Calculated properties

magnesium niobium boride MgNb₂B₆ (P6/mmm); PET-MAD-S 1.6 (machine-learned potential) (remark: without LO-TO splitting); highest optical phonon frequency at Γ 781 cm-1
Mn5CoPd3Pt (P4mm); MACE-MPA-0 (machine-learned potential) (remark: without LO-TO splitting); highest optical phonon frequency at Γ 253 cm-1
magnesium zinc molybdenum oxide MgZnMo₂O₈ (P2); PBEsol (remark: without LO-TO splitting); highest optical phonon frequency at Γ 870 cm-1
yttrium heptatantalate (P6̄c2), +1% (0001) biaxial strain; r2SCAN (remark: without LO-TO splitting); highest optical phonon frequency at Γ 989 cm-1